{"formula": "MgPdGa", "sg": "I4mm", "case": "neutral Pd-on-Ga antisite defect (Pd_Ga), periodic cell with 27 atoms", "xc": "DFT (r2SCAN)", "avg. 1NN radial relaxation around the defect (+ outward, − inward) [Å]": -0.008, "largest atomic shift in the host crystal [Å]": 0.287}
{"formula": "K4CdBi2", "sg": "R-3m", "case": "neutral Cd vacancy, 28-atom cell", "xc": "DFT (r2SCAN)", "avg. 1NN radial relaxation around the defect (+ outward, − inward) [Å]": -1.114, "largest atomic shift in the host crystal [Å]": 1.114}
{"formula": "Ba2Pt5Cu5", "sg": "Pmmm", "case": "neutral vacancy on the Cu sublattice (V_Cu) (next to 4 Cu and 4 Pt), periodic cell with 24 atoms", "xc": "DFT (r2SCAN)", "avg. 1NN radial relaxation around the defect (+ outward, − inward) [Å]": 0.017, "largest atomic shift in the host crystal [Å]": 0.065}
{"formula": "Pd13In3", "sg": "Amm2", "case": "neutral vacancy on the Pd sublattice (V_Pd) (site 5 of 7), periodic cell with 32 atoms", "xc": "DFT (r2SCAN)", "avg. 1NN radial relaxation around the defect (+ outward, − inward) [Å]": -0.045, "largest atomic shift in the host crystal [Å]": 0.123}